Computed values

PdNiGeSi(100) in Pmn2$_1$, no. 31, 6.9-Å-thick slab / PBEsol / mean nearest-neighbour distance: 2.320 Å / extent of the slab's atomic coordinates along the surface normal: 5.191 Å / shortest interatomic distance d$_{min}$: 2.261 Å
Ga$_2$AlP$_2$As(11$\bar{2}$0) in P3m1, no. 156, 7.9-Å-thick slab / r²SCAN / mean nearest-neighbour distance: 2.348 Å / extent of the slab's atomic coordinates along the surface normal: 6.542 Å / shortest interatomic distance d$_{min}$: 2.315 Å
CuSnO$_2$ in P4mm, no. 99, 2D form, 1-layer-thick film / PBE+D3(BJ) / mean nearest-neighbour distance: 2.022 Å / separation of the outermost nuclei along the surface normal: 1.552 Å / cell length a: 3.822 Å
ThCo$_2$As$_2$, slab cut parallel to the (100) plane, roughly 8 angstroms thick, using the ordered phase's crystallographic axes, outermost cobalt atoms replaced by nickel / PBEsol / mean nearest-neighbour distance: 2.419 Å / separation of the outermost nuclei along the surface normal: 6.876 Å / minimum distance d$_{min}$ from a substitution site to any atom in the rest of the slab: 2.327 Å
B2 SrCd(110), 11.2-Å-thick slab / r²SCAN / mean nearest-neighbour distance: 3.372 Å / extent of the slab's atomic coordinates along the surface normal: 8.772 Å / shortest interatomic distance d$_{min}$: 3.352 Å
TaNbN in P3m1, (11-20) surface, 6.2 Å film / PBEsol / mean nearest-neighbour distance: 2.075 Å / extent of the slab's atomic coordinates along the surface normal: 4.611 Å / shortest interatomic distance d$_{min}$: 2.019 Å
PbSnTe$_2$(110) in P4/mmm, no. 123, 6.4-Å-thick slab / r²SCAN / mean nearest-neighbour distance: 2.945 Å / extent of the slab's atomic coordinates along the surface normal: 3.328 Å / shortest interatomic distance d$_{min}$: 2.893 Å
ordered Ge$_{0.5}$Si$_{0.5}$P(010) in Cm, no. 8, 8.6-Å-thick slab / PBEsol / mean nearest-neighbour distance: 2.311 Å / extent of the slab's atomic coordinates along the surface normal: 6.899 Å / shortest interatomic distance d$_{min}$: 2.240 Å
CoNi$_2$Cu$_3$(110) in Pmmm, no. 47, 6.2-Å-thick slab / PBE / mean nearest-neighbour distance: 2.477 Å / extent of the slab's atomic coordinates along the surface normal: 4.189 Å / shortest interatomic distance d$_{min}$: 2.419 Å
wurtzite ZnSe(10$\bar{1}$0) in P6$_3$mc, no. 186, 6.9-Å-thick slab / PBEsol / mean nearest-neighbour distance: 2.369 Å / extent of the slab's atomic coordinates along the surface normal: 5.043 Å / shortest interatomic distance d$_{min}$: 2.329 Å
ilmenite NaNbO$_3$(10$\bar{1}$1), 13.3-Å-thick slab / PBEsol / mean nearest-neighbour distance: 1.965 Å / extent of the slab's atomic coordinates along the surface normal: 12.82 Å / shortest interatomic distance d$_{min}$: 1.769 Å
NbW2Mo2 in Fmm2, (010) surface, 9.0 Å film / PBEsol / mean nearest-neighbour distance: 2.680 Å / extent of the slab's atomic coordinates along the surface normal: 6.812 Å / shortest interatomic distance d$_{min}$: 2.648 Å